Simulation summary

Crystal & Case & Theory & Remark & Result \\
\hline
interstitial Mo in low-density vitreous SiO$_{2}$ & charge +1, mean over cells' lowest sites & r²SCAN & the glass is a bond-switching model & Bader charge of Mo 0.88 e; total magnetisation 5 Bohr magnetons \\
clean (110) surface of molybdenum & surface Mo atom (bonded to H and 10 Mo; level with the adsorbate-free surface's top heavy atom; one of 2 alike) beside reacted SiH3 (split into SiH (on Mo) and 2 × H (on Mo)), coverage 0.89 per nm² & r2SCAN on r2SCAN+rVV10 geometries & other products may be lower & Bader charge on Mo in the ground state 0.11 e; Bader charge of Mo with the core hole (hole charge included) -0.33 e; spread of the Mo 3d5/2 initial-state shifts across like atoms (highest minus lowest) 0.05 eV \\
interstitial Mo in amorphous Ge$_{2}$As$_{3}$Se$_{5}$ & charge +4, mean over cells' lowest sites & r²SCAN & a learned potential made the glass; charge or spin leaves the guest in some cells; the guest binds to a flaw of the glass in some cells & Bader charge of Mo 1.14 e; total magnetisation 2 Bohr magnetons \\